According to r2SCAN, the dilute limit of Ir doping in HfAl4C4 [P-3m1, no. 164] (remark: it replaces C; with a chemical potential of 0.0 eV for the replaced atom) has a solution enthalpy referenced to the pure solute element of 0.86 eV.
At the r2SCAN level, the dilute limit of Mn doping in SrAl4 [I4/mmm, no. 139] (remark: it replaces Al; with a chemical potential of -0.2 eV for the replaced atom) shows a solution enthalpy referenced to the pure solute element of -0.06 eV.
According to r2SCAN, a dilute oxygen-on-nitrogen substitution in Ti7NbN8 [Fm-3m, no. 225] (remark: with a chemical potential of -2.2 eV for the replaced atom) has a solution enthalpy referenced to the pure solute element of -3.90 eV.
At the r2SCAN level, the dilute limit of Mg doping in CuAu-I-type MnPt (remark: it replaces Mn; with a chemical potential of -1.23 eV for the replaced atom) shows a solution enthalpy referenced to the pure solute element of -1.38 eV.
At the r2SCAN level, a dilute Ta solute in Mn2Co2Al7 [C2/m] (remark: it replaces Co; with a chemical potential of -1.03 eV for the replaced atom) shows a solution enthalpy referenced to the pure solute element of 0.23 eV.
According to r2SCAN, the dilute limit of Sn doping in Cu3Ag [P4/mmm, no. 123] (remark: it replaces Ag; with a chemical potential of 0.0 eV for the replaced atom) has a solution enthalpy referenced to the pure solute element of 0.01 eV.
At the r2SCAN level, the dilute limit of Cr doping in C54 TiSi2 [Fddd, no. 70] (remark: it replaces Ti; with a chemical potential of -1.59 eV for the replaced atom) shows a solution enthalpy referenced to the pure solute element of -0.29 eV.
According to r2SCAN, a dilute oxygen-on-carbon substitution in hexagonal WC [P-6m2, no. 187] (remark: with a chemical potential of -0.35 eV for the replaced atom) has a solution enthalpy referenced to the pure solute element of -2.51 eV.
At the r2SCAN level, the dilute limit of Rh doping in L12 ScAl3 (remark: it replaces Al; with a chemical potential of -0.33 eV for the replaced atom) shows a solution enthalpy referenced to the pure solute element of -1.68 eV.
According to r2SCAN, a dilute Bi solute in B2 FeCo [Pm-3m] (remark: it replaces Fe; with a chemical potential of -0.43 eV for the replaced atom) has a solution enthalpy referenced to the pure solute element of 2.57 eV.
According to r2SCAN, the dilute limit of Cu doping in Hf2TiN2 [C2/m, no. 12] (remark: it replaces Ti; with a chemical potential of -0.54 eV for the replaced atom) has a solution enthalpy referenced to the pure solute element of 1.91 eV.
At the r2SCAN level, a dilute Si solute in Ca5Zn3 [I4/mcm] (remark: it replaces Zn; with a chemical potential of -0.51 eV for the replaced atom) shows a solution enthalpy referenced to the pure solute element of -1.39 eV.
According to r2SCAN, the dilute limit of Bi doping in LaAlGe [I41md, no. 109] (remark: it replaces Ge; with a chemical potential of -1.18 eV for the replaced atom) has a solution enthalpy referenced to the pure solute element of 0.09 eV.
According to r2SCAN, a dilute Ga solute in CoPt3 [Pm-3m] (remark: it replaces Co; with a chemical potential of -0.44 eV for the replaced atom) has a solution enthalpy referenced to the pure solute element of -1.53 eV.
According to r2SCAN, the dilute limit of P doping in A15 Cr3Ge (remark: it replaces Ge; with a chemical potential of -0.03 eV for the replaced atom) has a solution enthalpy referenced to the pure solute element of -0.58 eV.
According to r2SCAN, the dilute limit of Si doping in TiTaC2 [P4/mmm, no. 123] (remark: it replaces Ta; with a chemical potential of -1.51 eV for the replaced atom) has a solution enthalpy referenced to the pure solute element of 2.50 eV.
At the r2SCAN level, the dilute limit of Mn doping in Hf3Zn3N [Fd-3m, no. 227] (remark: it replaces Zn; with a chemical potential of -0.34 eV for the replaced atom) shows a solution enthalpy referenced to the pure solute element of -0.16 eV.
According to r2SCAN, the dilute limit of Fe doping in V3Te4 [C2/m, no. 12] (remark: it replaces V; with a chemical potential of -0.92 eV for the replaced atom) has a solution enthalpy referenced to the pure solute element of 0.43 eV.
According to r2SCAN, a dilute V solute in Mg17Al12 [I-43m] (remark: it replaces Mg; with a chemical potential of -0.03 eV for the replaced atom) has a solution enthalpy referenced to the pure solute element of 0.09 eV.
According to r2SCAN, the dilute limit of Cu doping in La4Rh3 [I-43d, no. 220] (remark: it replaces Rh; with a chemical potential of -1.44 eV for the replaced atom) has a solution enthalpy referenced to the pure solute element of -0.16 eV.
At the r2SCAN level, a dilute Ag solute in LaFe9Si4 [I4/mcm] (remark: it replaces Fe; with a chemical potential of -0.16 eV for the replaced atom) shows a solution enthalpy referenced to the pure solute element of 1.01 eV.
At the r2SCAN level, the dilute limit of V doping in ZrSn2 [Fddd, no. 70] (remark: it replaces Zr; with a chemical potential of -1.31 eV for the replaced atom) shows a solution enthalpy referenced to the pure solute element of 0.65 eV.
According to r2SCAN, the dilute limit of As doping in ordered TiGe0.5Si1.5 [Pmmn, no. 59] (remark: it replaces Ge; with a chemical potential of 0.0 eV for the replaced atom) has a solution enthalpy referenced to the pure solute element of 0.12 eV.
According to r2SCAN, a dilute In solute in Y3Pd2Si3 [Cmcm] (remark: it replaces Si; with a chemical potential of -1.31 eV for the replaced atom) has a solution enthalpy referenced to the pure solute element of -0.39 eV.